Q: What does r2SCAN give for HgCd5O6 (space group C2/m, No. 12) ((001) biaxial strain, ε = -0.8%)?
A: The density of states within about 0.4 eV of the Fermi energy is 0.245 states/eV per atom, the E_strained − E_unstrained is 1.150 meV/atom and the mean in-plane stress σ∥ (positive = tensile) is -1.575 GPa.

Q: What does BEEF-vdW give for Hg2Ag3CuSi2S8 (space group P1, No. 1) (at p = 0.5 GPa)?
A: The electron band mass is 0.18 m_0.

Q: What does r2SCAN give for NbZnAgO4 (space group I-4, No. 82) ((001) biaxial strain, ε = -1.5%)?
A: The theoretical bandgap energy is 2.5 eV.

Task: estimate the WC result for CdCu2SiSe4 (space group I-42m, No. 121).
Answer: average volume per atom 22 Å³/atom